Simulation summary

We ran hybrid DFT (HSE06) on CsLiNbF6 [P312] and found that its max abs(m) in Nb atomic spheres is 0.50 μB.

When LiSrIn2Br5 [Cmc21] is calculated with r²SCAN+rVV10, the hull distance is 41 meV atom⁻¹, the cohesive energy (E_coh) is 3.29 eV/atom and the mass density is 4.27 g cm⁻³.

When Cs4FeO3 [P-1] is calculated with r²SCAN+U+rVV10, the conduction-band effective mass is 0.50 mₑ.

When the 99Ru Mössbauer spectrum of FeRuSi2 [P4/mmm] is calculated with DFT (r2SCAN), the Ru isomer shift δ (vs. Ru metal) is -0.40 mm/s, the nuclear quadrupole coupling constant of ruthenium is -0.21 mm/s, the electric field gradient (EFG) Vzz at ruthenium nuclei is -2.67 ×10²¹ V/m² and the ruthenium electric field gradient (EFG) asymmetry parameter is 0.65.